DFT results

Calculations on a-Se91Ge9 with r2SCAN+rVV10 (remark: a learned potential made the glass) yield a density d of 4.17 g/cm^3.
With r2SCAN+rVV10, we obtain for a-TiO2-Ta2O5-GeO2 (32.9 mol% GeO2 and 17.6 mol% Ta2O5, balance TiO2) (remark: a learned potential made the glass) a volumetric mass density of 5.222 g/cm^3, an E-modulus of 86.904 GPa, an average coordination number of the cations of 5.196, an average bond length of 1.893 Å and an energy of formation of -2.771 eV atom⁻¹.
Calculations on a-Si37Te34Ge29 with r2SCAN+rVV10 (remark: a learned potential made the glass) yield a volumetric mass density of 4.517 g/cm^3, an E-modulus of 47.499 GPa, a CN_avg of 3.327, an average bond length of 2.504 Å and an energy of formation of 0.111 eV atom⁻¹.
With r2SCAN+rVV10, we obtain for a-Se62As18Ge14Ga6 (remark: a learned potential made the glass) a volumetric mass density of 4.348 g/cm^3, an E-modulus of 17.480 GPa, a CN_avg of 2.630, an average bond length of 2.406 Å and an energy of formation of -0.192 eV atom⁻¹.
Calculations on Zr55Ta25Si20 metallic glass with DFT-r2SCAN (remark: a learned potential made the glass) yield a volumetric mass density of 8.344 g/cm^3, a CN_avg of 12.04, an average bond length of 3.059 Å and an energy of formation of -0.223 eV atom⁻¹.
With r2SCAN+rVV10, we obtain for a-Se36As32Ge32 (remark: a learned potential made the glass) a density d of 4.67 g/cm^3.
Calculations on amorphous La2O3-doped HfO2 (22.7 mol% La2O3) with r2SCAN+rVV10 (remark: a learned potential made the glass) yield a volumetric mass density of 8.139 g/cm^3, an E-modulus of 114.458 GPa, an average coordination number of the cations of 6.488, an average bond length of 2.256 Å and an energy of formation of -3.764 eV atom⁻¹.
With DFT-r2SCAN, we obtain for Fe84.7B7.8P3.8Si2.8Cu0.7C0.2 metallic glass (remark: a learned potential made the glass) a density d of 7.33 g/cm^3.
With r2SCAN+rVV10, we obtain for a-Nb2O5-La2O3-TiO2 (31.5 mol% Nb2O5 and 29.8 mol% La2O3, balance TiO2) (remark: a learned potential made the glass) a density d of 5.19 g/cm^3.
With r2SCAN+rVV10, we obtain for a-Al0.58B0.42O1.02N0.32 (remark: a learned potential made the glass) a volumetric mass density of 2.779 g/cm^3, an E-modulus of 141.310 GPa, an average coordination number of the cations of 3.874, an average bond length of 1.694 Å and an energy of formation of -2.460 eV atom⁻¹.
Calculations on amorphous Ni60Co24B16 with DFT-r2SCAN (remark: a learned potential made the glass) yield a density d of 8.53 g/cm^3.
With r2SCAN+rVV10, we obtain for a-ZnO-GeO2-WO3 (25 mol% GeO2 and 10 mol% WO3, balance ZnO) (remark: a learned potential made the glass) a density d of 5.42 g/cm^3.
With r2SCAN+rVV10, we obtain for a-Bi2O3-Nb2O5-TiO2 (32.7 mol% Nb2O5 and 13.1 mol% TiO2, balance Bi2O3) (remark: a learned potential made the glass) a density d of 7.04 g/cm^3.
With r2SCAN+rVV10, we obtain for a-Si0.75Ba0.15Al0.1O1.4N0.27 (remark: a learned potential made the glass; the cells have voids) a density d of 3.06 g/cm^3.
Calculations on a-Se93As7 with r2SCAN+rVV10 (remark: a learned potential made the glass) yield a volumetric mass density of 4.190 g/cm^3, an E-modulus of 11.632 GPa, a CN_avg of 2.076, an average bond length of 2.369 Å and an energy of formation of 0.070 eV atom⁻¹.
With r2SCAN+rVV10, we obtain for amorphous Si37S63 (remark: a learned potential made the glass) a volumetric mass density of 1.686 g/cm^3, an E-modulus of 13.376 GPa, a CN_avg of 2.750, an average bond length of 2.157 Å and an energy of formation of -0.572 eV atom⁻¹.